[LDA] ordered Sn₀.₅Ge₀.₂₅Si₀.₂₅ (010) surface in Cm, 5.5 Å film: work function = 4.47 eV
[PBEsol] intermetallic SnCu, (10-10) film, about 11 Å thick: work function = 4.41 eV
[LDA] HfTe₂ (hafnium telluride) in P6₃mc, sheet, 3 layers (remark: doubtful): work function = 5.00 eV
[PBEsol] CoNiSi₄ (cobalt nickel silicide) in R3̄m, (112̄0)-oriented surface, 5.7 Å film: work function = 4.94 eV